| Compound | Space group | Case | Method | Remark | Result |
|---|---|---|---|---|---|
| Mg2CoF6 | R3 | - | r²SCAN+U and HSE06 | signs depend on the cell's orientation | piezoelectric coefficient d11 1.2 pC/N; piezoelectric coefficient d14 3.8 pC/N; piezoelectric coefficient d15 -2.3 pC/N; piezoelectric coefficient d22 -0.4 pC/N; piezoelectric coefficient d31 0.2 pC/N; piezoelectric coefficient d33 0.0 pC/N |
| K5Te3 | I4/m | electrons | r²SCAN+SOC | The undoped crystal's own electrons and holes change the coefficient by 10 μV/K or more up to 10¹⁸ per cm³ at 300 K, up to 10¹⁹ at 600 K and up to 10²⁰ at 900 K, and the second set's often at heavier doping and lower temperature too. Those values hang on the gap, and on giving electrons and holes the same relaxation time. r2SCAN usually makes a gap too narrow. HSE06 gives these bands a gap of 0.75 eV | maximum power factor per unit relaxation time (PF/τ) at room temperature 26 ×10¹⁰ W/(m K² s); maximum power factor per unit relaxation time (PF/τ) at 600 K 36 ×10¹⁰ W/(m K² s); maximum power factor per unit relaxation time (PF/τ) at 900 K 41 ×10¹⁰ W/(m K² s) |
| BiScSe3 | P21/m | temperature: 600 K | r²SCAN+rVV10 | - | wavenumber below which modes carry 50% of the heat in a polycrystal with 100 nm grains 38 1/cm; wavenumber below which modes carry 90% of the heat in a polycrystal with 100 nm grains 141 1/cm |
| clinohedrite (CaZnSiO4·H2O) | - | temperature: 600 K | DFT-r2SCAN | - | wavenumber below which modes carry 50% of the heat in a polycrystal with 100 nm grains 69 1/cm; wavenumber below which modes carry 90% of the heat in a polycrystal with 100 nm grains 175 1/cm |
| Sc2(SeO3)3·3H2O | R3c | - | DFT-r2SCAN | - | Fröhlich coupling constant α for electrons 9.60; average LO phonon energy 66 meV |
| Ba3MnNb2O9 | P-3m1 | - | r²SCAN+U | - | vibrational Helmholtz energy A_vib at 50 K 54 meV/atom; vibrational Helmholtz energy A_vib at 100 K 52 meV/atom; vibrational Helmholtz energy A_vib at 200 K 39 meV/atom; vibrational Helmholtz energy A_vib at 298 K 18 meV/atom; vibrational Helmholtz energy A_vib at 600 K -86 meV/atom; vibrational Helmholtz energy A_vib at 1000 K -280 meV/atom |
| YGeF7 | P21/c | at 600 K | DFT-r2SCAN | - | κL along a 1.9 W m⁻¹ K⁻¹; lattice thermal conductivity κl in the b direction 1.8 W m⁻¹ K⁻¹; phonon thermal conductivity parallel to c 1.9 W m⁻¹ K⁻¹ |
| CaMnP2O7 | P-1 | at 600 K | r²SCAN+U | - | κL along a 1.6 W m⁻¹ K⁻¹; lattice thermal conductivity κl in the b direction 1.4 W m⁻¹ K⁻¹; phonon thermal conductivity parallel to c 1.7 W m⁻¹ K⁻¹ |
| Rb2Zr(IO3)6 | R-3 | temperature: 600 K | DFT-r2SCAN | - | size of cubic forces relative to harmonic forces in per cent for classical thermal motion 23; percent 4-phonon contribution to τ⁻¹ of heat-carrying phonons 22; percentage of κ_lat carried by phonon coherences 59 |
| brownmillerite-type Sr2MnAlO5 | - | - | r²SCAN+U | - | phonon cut-off frequency ν_max 863 1/cm; highest longitudinal-optic mode frequency at the Brillouin zone centre 856 1/cm; average phonon frequency ⟨ω⟩ 344 1/cm; Debye characteristic temperature from the first moment of the phonon spectrum 660 K; largest phonon DOS gap 22 1/cm; zero-point vibrational energy 64.0 meV/atom |
| Ba2LaSbO6 | R-3 | - | DFT-r2SCAN | - | calculated direct gap Eg^dir 4.91 eV; calculated fundamental gap including spin–orbit effects 4.92 eV |
| SrAl2O4 | Ama2 | electrons in the conduction band | HSE06+SOC | - | maximum power factor per unit relaxation time (PF/τ) at room temperature 2.8 ×10¹⁰ W/(m K² s); maximum power factor per unit relaxation time (PF/τ) at 600 K 7.7 ×10¹⁰ W/(m K² s); maximum power factor per unit relaxation time (PF/τ) at 900 K 14 ×10¹⁰ W/(m K² s) |